Computed values

When Li2PdSn (F-43m) is calculated with DFT (r2SCAN), the resistivity at 300 K of a square wire 8 nm wide in r2SCAN is 19.3 μΩ cm. When CsPd$_{2}$Sb$_{2}$ (C2/m) is calculated with DFT (r2SCAN), the resistivity at 300 K of a square wire 8 nm wide in r2SCAN is 46.3 μΩ cm.